tetradymite-type Bi2Te2Se | vdW-DF2 | mean electron effective mass: 0.09 electron masses